Computed values

DD-PBE0 on HSE06 geometries gives Bi on Si's site next to a vacancy of Si in diamond cubic Si in Fd-3m (charge -1, spin 1, about C3v symmetry, nucleus: Si with 4 Si at 2.36 to 2.37 Å, 3.92 Å from the atom with the most spin, mean of 6 alike) (remark: the isotropic part lacks core polarization) an isotropic hyperfine constant a(²⁹Si) of -8.80 MHz and an anisotropic part b of the silicon-29 hyperfine interaction (where A∥ = a + 2b) of -1.92 MHz.
r2SCAN on HSE06 geometries gives a B atom occupying a Si lattice site paired with F in an interstitial position in 4H-SiC (4H polytype, charge -1, spin 1/2, on the quasi-cubic site of Si, about C1 symmetry, nucleus: Si with 4 C at 1.80 to 1.91 Å, 1.8 Å from the atom with the most spin) (remark: this charge is never the stable one; the isotropic part lacks core polarization) an isotropic hyperfine constant a(²⁹Si) of -9.42 MHz and an anisotropic part b of the silicon-29 hyperfine interaction (where A∥ = a + 2b) of -2.79 MHz.